## CHOH on Ru(0001) with 3.1 Me-amd nm⁻² preadsorbed, 1.59 nm² cell, Me-amd: N,N'-dimethylacetamidinate
optB88-vdW//rev-vdW-DF2 results
remark: the same calculation in rev-vdW-DF2 missed its lab check on clean surfaces; an adsorbed state may be short-lived
energy of formation from CH4(g), H2O(g) and H2(g): 1.47 eV